First-principles data

LiTiFePt (110) [F-43m], 8.3 Å slab by DFT-PBEsol => work function Φ 3.72 eV
HfTa2Nb2 (11-20) [R-3m], 11.7 Å slab by DFT-PBEsol => work function Φ 4.62 eV
BaCaZn (110) [P4/mmm], 10.9 Å slab by DFT-PBEsol => work function Φ 2.64 eV
IrPt (100) [P4/nmm], 8.2 Å slab by r2SCAN+SOC => work function Φ 5.17 eV
V11Pt [Immm], (001) surface, 18.7 Å film by HSEsol => work function Φ 4.92 eV
Mg6Ir2Ag (11-20) [P-3m1], 9.1 Å slab by HISS => work function Φ 3.95 eV
Ta3Nb2Fe (100) [Cmmm], 9.0 Å slab by r2SCAN+rVV10 => work function Φ 4.65 eV
V4MnAl [P4/mmm], (110) surface, 4.2 Å film by DFT-r2SCAN => work function Φ 4.58 eV
ScTe [P63/mmc], (11-20) surface, 10.2 Å film by HISS => work function Φ 3.19 eV
Zr3C [R-3m], (11-20) surface, 9.7 Å film by DFT-r2SCAN => work function Φ 3.08 eV
V2IrC, (11-20) thin film, thickness t ≈ 7 Å (ordered-cell indices), Ru substitution at the outermost Ir sites by DFT-r2SCAN => work function Φ 4.00 eV
HfPd4Zn5 [P4/mmm], (110) surface, 6.5 Å film by DFT-HSE06 => work function Φ 4.39 eV